Computed values

orthorhombic LaS<sub>2</sub>Tl [Imma] by MACE-MPA-0 (machine-learned potential) → bulk modulus 44 GPa
C40H60N2O6 [P-1], at 2 GPa by rVV10 → change in volume -9.400 %
SrGe2P2 [R-3m] by LDA → density of states within about 0.2 eV of the Fermi level 0.070 states/eV per atom
rhombohedral Al<sub>3</sub>AsGa<sub>4</sub>P<sub>6</sub> [R3m], -1% biaxial strain in the (10-10) plane by PET-OMAD-S (machine-learned potential) → energy relative to the unstrained cell 2.029 meV/atom, mean in-plane stress, positive in tension -1.585 GPa
cubic AuRhSnTi [F-43m] by HISS → computed band gap 0.0 eV
hexagonal O<sub>3</sub>W [P6/mmm] by PBEsol → lowest optical phonon at the zone centre (negative if imaginary) -269.1 cm⁻¹
monoclinic CGe<sub>6</sub>Pb<sub>5</sub> [Pm] by LDA → density of states within about 0.4 eV of the Fermi level 0.409 states/eV per atom
monoclinic Au<sub>2</sub>GeO<sub>3</sub> [Cc] by r2SCAN → volume 15 Å³/atom